Computed values

At the rVV10 level, C18H10Cl2N2O4 [P21/c] (at 3 GPa) (remark: without LO-TO splitting) shows a top optical phonon of 3199 cm⁻¹. According to PET-MAD-S 1.6+D3(BJ) (machine-learned potential), LuSbO4 [I41/amd] has a shear modulus (Hill average) of 53.28 GPa, a Young's modulus (Hill average) of 141.9 GPa, an elastic constant C11 of 240.6 GPa, an elastic constant C12 of 60.88 GPa, an elastic constant C13 of 92.65 GPa and an elastic constant C33 of 305.7 GPa. At the HSE level, Cd2Zn5S7 [R3m] shows a theoretical smallest direct gap of 2.576 eV. At the PBEsol+U+SOC level, BaPd5 [F-43m] shows a density of states within about 0.2 eV of the Fermi level of 0.761 states/eV per atom. According to r2SCAN+D3(BJ), HfTiVS6 [P3m1] has a theoretical band gap of 0.00 eV. At the r²SCAN level, Hf5Ni3 [P4/mmm] shows a density of 12.87 g/cm³, a mean distance to the nearest neighbour of 2.743 Å, a lattice constant a of 3.158 Å, a lattice constant c of 13.83 Å and a mean distance from the Hf site to its first shell of neighbours of 2.998 Å. According to PET-OMat-S (machine-learned potential), Co4FeVS8 [R3m] has a shear modulus (Hill average) of 55.25 GPa, a Young's modulus (Hill average) of 140.3 GPa, an elastic constant C11 of 178.8 GPa, an elastic constant C12 of 64.96 GPa, an elastic constant C13 of 63.96 GPa and an elastic constant C33 of 169.8 GPa. At the TM level, Au7Ag2In2 [C2/m] (uniaxial strain ∥ [001]: +1%) shows a density of states within about 0.4 eV of the Fermi level of 0.291 states/eV per atom.